| formula | symmetry | case | method | remark | result |
|---|---|---|---|---|---|
| m-HfO$_{2}$ | - | niobium–hydrogen complex ($\mathrm{Nb_{Hf}}$–$\mathrm{H_{i}}$), net spin 0 μB at charge 0 and 1 μB at charge -1 | DD-r²SCAN | - | mass-weighted displacement ΔQ between the charge states (0/-1) 1.67 amu^½ Å; largest displacement of an atom between the charge states (0/-1) 0.16 Å |
| sapphire (Al$_{2}$O$_{3}$) | - | carbon–vacancy complex ($\mathrm{C_{Al}}$–$\mathrm{Va_{O}}$), net spin 0 μB at charge +3 and 1 μB at charge +2, in a metastable form at charge +2 | r2SCAN | it has rearranged away from the named sites; one charge is never the lowest (negative U); an unsure charge correction | mass-weighted displacement ΔQ between the charge states (+3/+2) 1.88 amu^½ Å; largest displacement of an atom between the charge states (+3/+2) 0.23 Å |
| near-interface H_i at the InP(001)/pseudomorphic In$_{0.5}$Ga$_{0.5}$As interface | - | 8.9 Å into the In0.5Ga0.5As from interface 1, bonded to 1 As at charge +1, bonded to 1 Ga at charge -1 | HSE06 | one site in one model; a metastable level; this method missed its lab check; includes rebonding | mass-weighted displacement ΔQ between the charge states (0/-1) 11.1 amu^½ Å |
| ZrHfO$_{4}$ | Pc | chromium-on-hafnium substitution, net spin 3 μB at charge -1 and 4 μB at charge -2 | HSE06 | - | mass-weighted displacement ΔQ between the charge states (-1/-2) 2.61 amu^½ Å; largest displacement of an atom between the charge states (-1/-2) 0.32 Å |
| interstitial H near the interface of non-crystalline Al$_{2}$O$_{3}$ on β-Ga$_{2}$O$_{3}$($\bar{2}$01) | - | 5.0 Å into the β-Ga2O3 from interface 2, bonded to 1 O at charge +1, bonded to 2 Ga at charge -1 | HSE06 | one site in one model; one charge is only metastable; this method missed its lab check; includes rebonding | mass-weighted displacement ΔQ between the charge states (+1/-1) 6.1 amu^½ Å |
| BN | F$\bar{4}$3m | chromium-on-boron substitution, net spin 4 μB at charge -1 and 5 μB at charge -2 | HISS | - | mass-weighted displacement ΔQ between the charge states (-1/-2) 0.47 amu^½ Å; largest displacement of an atom between the charge states (-1/-2) 0.05 Å |
| wurtzite AlN | P63mc | Pd on Al's site, net spin 1 μB at charge +2 and 2 μB at charge +1 | r2SCAN | one charge would lose its carrier to a band | mass-weighted displacement ΔQ between the charge states (+2/+1) 0.99 amu^½ Å; largest displacement of an atom between the charge states (+2/+1) 0.11 Å |
| cubic In$_{2}$O$_{3}$ | - | rhenium-on-indium substitution, on the In site with 6 O neighbours at a mean 2.18 Å, net spin 2 μB at charge +2 and 3 μB at charge +1, in a metastable form at charge +2 | HSE06 | - | mass-weighted displacement ΔQ between the charge states (+2/+1) 1.67 amu^½ Å; largest displacement of an atom between the charge states (+2/+1) 0.13 Å |
| C | Fd-3m | Tc on C's site, net spin 1 μB at charge 0 and 0 μB at charge -1 | HISS | - | mass-weighted displacement ΔQ between the charge states (0/-1) 0.17 amu^½ Å; largest displacement of an atom between the charge states (0/-1) 0.01 Å |
| rutile GeO2 | P42/mnm | Cd on Ge's site, net spin 2 μB at charge 0 and 1 μB at charge -1 | r2SCAN | - | mass-weighted displacement ΔQ between the charge states (0/-1) 0.82 amu^½ Å; largest displacement of an atom between the charge states (0/-1) 0.06 Å |
| hafnon (HfSiO$_{4}$) | - | nitrogen-on-oxygen substitution, net spin 1 μB at charge +2 and 0 μB at charge +1, in a metastable form at charge +2 | r2SCAN | one charge is never the lowest (negative U); the same atoms are lower as another defect; the spin is unsure | mass-weighted displacement ΔQ between the charge states (+2/+1) 2.36 amu^½ Å; largest displacement of an atom between the charge states (+2/+1) 0.20 Å |
| MgO | - | nitrogen-on-oxygen substitution, net spin 1 μB at charge 0 and 0 μB at charge -1 | r2SCAN | - | mass-weighted displacement ΔQ between the charge states (0/-1) 1.30 amu^½ Å; largest displacement of an atom between the charge states (0/-1) 0.09 Å |
| tetragonal rutile SnO$_{2}$ | - | mercury-on-tin substitution, net spin 2 μB at charge 0 and 1 μB at charge -1 | HSE06 | - | mass-weighted displacement ΔQ between the charge states (0/-1) 1.55 amu^½ Å; largest displacement of an atom between the charge states (0/-1) 0.15 Å |
| Si | - | zinc–carbon complex ($\mathrm{Zn_{Si}}$–$\mathrm{C_{i}}$), net spin 0 μB at charge 0 and 1 μB at charge -1, in a metastable form at charge -1 | HSE06 | it has rearranged away from the named sites; the same atoms are lower as another defect; one charge would lose its carrier to a band | mass-weighted displacement ΔQ between the charge states (0/-1) 2.81 amu^½ Å; largest displacement of an atom between the charge states (0/-1) 0.29 Å |
| zinc-blende GaAs | F-43m | Au on Ga's site, net spin 3 μB at charge +1 and 2 μB at charge 0 | HSE06 | the spin is unsure; one charge would lose its carrier to a band | mass-weighted displacement ΔQ between the charge states (+1/0) 2.94 amu^½ Å; largest displacement of an atom between the charge states (+1/0) 0.12 Å |
| β-Si$_{3}$N$_{4}$ | - | carbon–vacancy complex ($\mathrm{C_{N}}$–$\mathrm{Va_{N}}$), on the N site with 3 Si neighbours at a mean 1.73 Å and the N site with 3 Si neighbours at a mean 1.74 Å, net spin 1 μB at charge -1 and 0 μB at charge -2, in a metastable form at charge -2 | DD-r²SCAN | the pair isn't bound at some charges | mass-weighted displacement ΔQ between the charge states (-1/-2) 2.54 amu^½ Å; largest displacement of an atom between the charge states (-1/-2) 0.35 Å |
| hexagonal La2O3 | P-3m1 | Bi on La's site, net spin 1 μB at charge +1 and 0 μB at charge 0 | r2SCAN | one charge is never the lowest (negative U) | mass-weighted displacement ΔQ between the charge states (+1/0) 1.71 amu^½ Å; largest displacement of an atom between the charge states (+1/0) 0.14 Å |
| alpha-quartz SiO2 | P3221 | Ag on Si's site, net spin 1 μB at charge 0 and 0 μB at charge -1 | HSE06 | - | mass-weighted displacement ΔQ between the charge states (0/-1) 8.06 amu^½ Å; largest displacement of an atom between the charge states (0/-1) 0.57 Å |
| monoclinic ZrO$_{2}$ | - | copper-on-zirconium substitution, net spin 0 μB at charge -1 and 1 μB at charge -2 | HISS | the spin is unsure | mass-weighted displacement ΔQ between the charge states (-1/-2) 2.18 amu^½ Å; largest displacement of an atom between the charge states (-1/-2) 0.17 Å |
| near-interface O vacancy in Al$_{2}$SiO$_{5}$/GaN(0001) | - | 2.5 Å into the amorphous Al2SiO5 from interface 2, the N face, (000-1), of GaN against Al2SiO5, at a site bonded to 1 Al + 1 Si | HSE06 | one site in one model; a nearby site is lower; a lower state of another sort isn't counted; not converged with the cell's size; a lower structure may be missing; this method missed its lab check; includes rebonding | mass-weighted displacement ΔQ between the charge states (+2/0) 10.5 amu^½ Å |
| 4H-SiC | P63mc | vacancy of Si next to interstitial H, on the hexagonal site of Si, net spin 2 μB at charge -1 and 1 μB at charge -2, in a metastable form at charge -2 | r2SCAN | the spin is unsure | mass-weighted displacement ΔQ between the charge states (-1/-2) 0.76 amu^½ Å; largest displacement of an atom between the charge states (-1/-2) 0.06 Å |
| zinc blende SiGe | - | vacancy–hydrogen complex ($\mathrm{Va_{Ge}}$–$\mathrm{H_{i}}$), an ordered alloy, net spin 1 μB at charge 0 and 0 μB at charge -1 | HSE06 | the same atoms are lower as another defect; the spin is unsure | mass-weighted displacement ΔQ between the charge states (0/-1) 5.54 amu^½ Å; largest displacement of an atom between the charge states (0/-1) 0.50 Å |
| ZnGaInO$_{4}$ | P2/m | aluminum–vacancy complex ($\mathrm{Al_{Zn}}$–$\mathrm{Va_{Zn}}$), with its cations ordered, net spin 1 μB at charge 0 and 0 μB at charge -1 | HSE06 | one charge is never the lowest (negative U) | mass-weighted displacement ΔQ between the charge states (0/-1) 3.67 amu^½ Å; largest displacement of an atom between the charge states (0/-1) 0.25 Å |
| zinc-blende GaP | F-43m | Ir on Ga's site, net spin 1 μB at charge +1 and 0 μB at charge 0 | DD-r²SCAN | the spin is unsure | mass-weighted displacement ΔQ between the charge states (+1/0) 3.86 amu^½ Å; largest displacement of an atom between the charge states (+1/0) 0.17 Å |